Computed values

Formula	Symmetry	Case	Theory	Result
Ca3Au2Ga7	C2/m	neutral H interstitial, 36-atom cell	HSE12s	density of states within about 0.4 eV of the Fermi level 0.286 states/eV per atom
rubidium gold oxide (Rb4Au2O)	C2/m	(010) face, 4.3 Å film	DFT-PBEsol	surface energy 0.1 J/m²
barium copper phosphide (Ba2Cu6P3)	P-62m	-	SevenNet-0 (machine-learned potential)	energy of formation -0.5 eV per atom
Ca-Cu-Al compound CaCu2Al2	I4/mmm	(100) face, 4.1 Å film	SevenNet-0 (machine-learned potential)	surface energy 0.9 J/m²
Hf2Ti2SSe7	P3m1	-	r²SCAN+rVV10	density of states within about 0.4 eV of the Fermi level 0.186 states/eV per atom
plutonium hydride (PuH3)	P-3m1	-	DFT-PBEsol	density of states within about 0.4 eV of the Fermi level 1.150 states/eV per atom; largest spin moment on one atom 3.918 μB
InNbO4	P2/c	Gd substituting for Nb, 1 in 4	DFT-r2SCAN	computed widest gap near the Fermi level 3.393 eV; computed gap between filled and empty levels 0.000 eV
Ru-Co compound RuCo3	P-3m1	(10-10) face, 6.7 Å film	DFT-r2SCAN	surface energy 2.3 J/m²
CdGeAsP	I2_12_12_1	-	DFT-r2SCAN	mean distance from As to its 4 nearest neighbours 2.533 Å
Zr6CN2	P-31m	neutral Zr vacancy, 27-atom cell	DFT-PBEsol	density of states within about 0.4 eV of the Fermi level 0.825 states/eV per atom
hafnium niobium titanium carbide (Hf3Nb3TiC7)	Cm	neutral Hf vacancy (site 1 of 3), 42-atom cell, from the pure elements	DFT-r2SCAN	defect formation energy 7.9 eV
Al5GaSi6P6	Cm	-	DFT-PBEsol	energy of formation -0.3 eV per atom